First-principles data

Within r2SCAN+rVV10 with HSE06 band edges, Au(111) in contact with LaPO4(001) is found to have an electron barrier of 4.21 eV.
Within r2SCAN+rVV10 with HSE06 band edges, I4/mcm CoSn2(101) on Pnma BaCu2S2(001) (remark: this method failed a lab check: a barrier's change between two metals on one substrate) is found to have an electron barrier of 1.25 eV and a hole barrier of 0.78 eV.
Within r2SCAN with HSE06 band edges, the VSn2/diamond(100) metal-semiconductor junction (remark: this method failed its lab check) is found to have an electron barrier of 4.31 eV and a hole barrier of 0.99 eV.
C2/m TiO(20-1) on I-42d MgSiAs2(001) was studied in r2SCAN+rVV10 with HSE06 band edges (remark: this method failed a lab check: a barrier's change between two metals on one substrate), where its electron barrier equals 1.06 eV and its hole barrier equals 0.70 eV.
the TaB2/GaSb(110) metal-semiconductor junction was studied in r2SCAN with HSE06 band edges (remark: this method failed a lab check: a barrier's change between two contacts on one III–V crystal; this method failed a lab check: a barrier's change between two nitrides or other such compounds on Si or Ge), where its electron barrier equals 0.20 eV and its hole barrier equals 0.34 eV.
Within r2SCAN with HSE06 band edges, YSb on 6H-SiC(0001) (remark: this method failed its lab check) is found to have an electron barrier of 1.04 eV and a hole barrier of 1.87 eV.
the ZrSi2/N-terminated diamond(110) metal-semiconductor junction was studied in r2SCAN with HSE06 band edges (remark: this method failed its lab check), where its electron barrier equals 2.77 eV and its hole barrier equals 2.52 eV.
substitutional Y on the Ti site at the C49-TiSi2(131)/Si(111) interface (2D concentration of 1.3×10¹⁴ atoms per cm²) was studied in HSE06 (remark: an idealized interface; the same calculation in r2SCAN failed its lab check), where its electron barrier equals 0.77 eV and its hole barrier equals 0.38 eV.